| Formula | Space group | Theory | Absorption cross section per unit volume of a small sphere in water from 400 to 700 nm [μm²/μm³] | Absorption cross section per unit volume of a small sphere in water from 700 to 1350 nm [μm²/μm³] |
|---|---|---|---|---|
| intermetallic La<sub>2</sub>Au<sub>3</sub>Zn<sub>4</sub>Ga | P-4m2 | r2SCAN meta-GGA | 23 | 4.5 |
| intermetallic CaAu<sub>6</sub>Zn<sub>2</sub> | P6/mmm | r2SCAN meta-GGA | 25 | 5.1 |
| intermetallic LaPt<sub>3</sub>Sn | I4mm | r2SCAN meta-GGA | 16 | 5.3 |
| intermetallic SmRu<sub>2</sub> | P6<sub>3</sub>/mmc | r2SCAN meta-GGA | 10 | 3.1 |